Calculated properties

threefold-coordinated Si with two O and one Si neighbours and an unpaired dangling bond, near the SiO2/Si(110) interface, 1.4 Å into the amorphous SiO2 from interface 1, total charge 0, reaction: Si-H + HCl → Si-Cl + H2; RPBE (remark: one path at one site in one model; the products have a lower arrangement; not checked against measurements); reverse barrier 1.53 eV; reaction energy ΔEr (EFS − EIS) -0.25 eV
beta-Ga2O3, S_O-V_Ga complex, on the 4-fold O-coordinated Ga site (mean Ga–O 1.84 Å) and the 4-fold Ga-coordinated O site (mean O–Ga 2.01 Å), magnetic moment 1 μB in the +2 charge state and 0 μB in the +1 state, metastable configuration for charges +2 and +1; HSE06 (remark: it has rearranged away from the named sites; one charge is never the lowest (negative U); the same atoms are lower as another defect; the host also self-traps holes; such energies were too low in their lab check); Eem^vert (h⁺ capture, initial q = +1) 0.47 eV; E_abs for hole photoemission to the valence band from q = +2 (vertical) 3.00 eV